DFT results

[transition-state theory on HSE06-D3(BJ)//r2SCAN+rVV10] monoclinic HfO2(-111) hydroxylated to 2.3 OH/nm² at terminal sites and 2.3 OH/nm² at bridging sites, RuO4 adsorbed, 1.31 nm² cell (remark: not checked against measurements): Arrhenius activation energy for molecular desorption (250 °C) = 1.08 eV, log10[k_des,mol (s⁻¹)] at 150 °C = 4.9, log10[k_des,mol (s⁻¹)] at 250 °C = 7.4, log10[k_des,mol (s⁻¹)] at 350 °C = 9.1, log10[k_des,mol (s⁻¹)] at 450 °C = 10.2